DFT results

reaction Ru(cymene)(chd)* → Ru(chd)* + cymene* on Ru(0001) precovered with 0.6 cymene per nm², 1.59 nm² cell, chd: 1,3-cyclohexadiene, cymene: p-cymene / rev-vdW-DF2 (remark: this method missed its lab check on clean surfaces' barriers; the barrier may be too high, as the path starts above the reactants' lowest state; the clean surface's value is doubtful) / coverage-induced shift of the transition-state energy from its clean-surface value, both relative to the gas phase 0.22 eV
HF* → F* + H* on F-precovered Mo(321) (10.8 F atoms/nm²), 1.11 nm² cell / optB88-vdW//rev-vdW-DF2 (remark: the same calculation in rev-vdW-DF2 missed its lab check on clean surfaces' barriers; the barrier may be too high, as the path starts above the reactants' lowest state; it binds differently on the clean surface) / coverage-induced shift of the transition-state energy from its clean-surface value, both relative to the gas phase 0.86 eV
N2H4(ad) → 2 NH2(ad) on Rh(111) (NH precoverage: 7.9 nm⁻²), 1.01 nm² cell / RPBE//rev-vdW-DF2 (remark: the barrier may be too high, as the path starts above the reactants' lowest state; the layer rearranges into a higher form than its reference, and a lower one may exist) / coverage-induced shift of the transition-state energy from its clean-surface value, both relative to the gas phase 1.84 eV